When LuCuSi (space group P6_3mc, hexagonal) is calculated with r2SCAN, the lowest optical phonon at the zone centre (negative if imaginary) is 98.48 cm⁻¹. When CaZnGa2 (space group R-3m, rhombohedral) is calculated with PET-OMAD-S (machine-learned potential), the volume is 20.4 Å³ per atom. When Na3WO3F3 (space group R3, rhombohedral) (ε_[0001] = +2.4%, uniaxial) is calculated with r2SCAN+D3(BJ)-ATM, the lowest optical phonon at the zone centre (negative if imaginary) is 131.5 cm⁻¹, the mean electronic relative permittivity is 2.389, the long-wavelength refractive index (mean over directions) is 1.546 and the birefringence (extraordinary less ordinary index) is -0.081. We ran HSE06 on IrCuZnAl (space group I-4m2, tetragonal) and found that its volume is 13.3 Å³ per atom. We ran r2SCAN on SrLa2AlO (space group P4/mmm, tetragonal) and found that its formation energy is -1.38 eV per atom. We ran DD-RSH-CAM on Cs2NaGaH6 (space group Fm-3m, cubic) (lattice fixed to that of Cs2NaInH6) and found that its computed smallest direct gap is 3.388 eV. In the lab, unstrained SnO2 (P42/mnm) shows a band gap of 3.5 eV (approximate). We ran HSE06 on SnO2 (space group Pbca, orthorhombic) (ε_biax = +1% in the (001) plane) and found that its computed band gap is 2.43 eV. When Cu2ZnCdV2O8 (space group C2/m) is calculated with LDA+U (remark: doubtful: it includes the strain energy of another functional's geometry), the energy of mixing from CuCdVO4 and CuZnVO4 in the Cmcm structure is 0.139 meV/atom. We ran PBEsol+D3(BJ) on MgZnTe2 (space group P-4m2) (+1.2% uniaxial strain along [001]) and found that its energy relative to the unstrained cell is 0.426 meV/atom and its uniaxial stress, positive in tension is 0.398 GPa. We ran r2SCAN on HfCoGa5 (space group P4/mmm, tetragonal) and found that its density of states within about 0.2 eV of the Fermi level is 0.327 states/eV per atom. We ran r2SCAN on CdSiSb2 (space group I-42d, tetragonal) and found that its elastic Debye temperature is 236.5 K. When BaSr3AsBiO (space group I4mm, tetragonal) is calculated with r2SCAN+D3(BJ)-ATM, the volume is 30.5 Å³ per atom. When NiGa2O4 (space group P-3m1, trigonal) is calculated with TASK, the largest spin moment on one atom is 1.702 μB. When K3O4F (space group I4/mmm, tetragonal) is calculated with r2SCAN, the lattice constant a is 3.826 Å, the lattice constant c is 18.82 Å, the density is 2.414 g/cm³ and the mean distance to the nearest neighbour is 1.965 Å. We ran r2SCAN on TiAgSn (space group P63/mmc) and found that its volume is 18.8 Å³ per atom. We ran PBEsol on Pb5HgS6 (space group P-3m1, trigonal) (remark: doubtful: the cell is unstable against strain in DFT) and found that its elastic constant C11 is 37.66 GPa, its elastic constant C12 is 103.3 GPa, its elastic constant C13 is 49.75 GPa, its elastic constant C33 is 86.70 GPa and its elastic constant C44 is -47.54 GPa. We ran PET-OMat-S (machine-learned potential) on Ti2V2CN3 (space group Imm2) and found that its volume is 9.3 Å³ per atom. When Ti4WC4 (space group I4/m, tetragonal) is calculated with HSE06, the lowest optical phonon at the zone centre (negative if imaginary) is 166.7 cm⁻¹. We ran MS2 on In3Ga2Al2P7 (space group R3m, rhombohedral) (remark: doubtful: it includes the strain energy of another functional's geometry) and found that its formation energy is -0.40 eV per atom. When GeClBr (space group Pnma, orthorhombic) is calculated with rVV10, the volume is 27.1 Å³ per atom. We ran MS2 on RbScTe2 (space group P6_3/mmc, hexagonal) (ε_biax = +0.8% in the (0001) plane) and found that its energy relative to the unstrained cell is 0.661 meV/atom and its mean in-plane stress, positive in tension is 0.488 GPa. We ran Stillinger-Weber (force field) on Hg6S2Te3Se (space group Cm) and found that its shear modulus (Hill average) is 16.17 GPa, its Young's modulus (Hill average) is 43.73 GPa, its Poisson's ratio (Hill average) is 0.353, its longitudinal speed of sound in a polycrystal is 2.963 km/s, its transverse speed of sound in a polycrystal is 1.414 km/s and its elastic Debye temperature is 153.1 K. When Ge4S5O3 (space group P1) is calculated with r2SCAN+rVV10, the formation energy is -0.87 eV per atom. We ran mBEEF on Sr3Lu4O9 (space group R3) and found that its mean electron effective mass is 0.43 electron masses.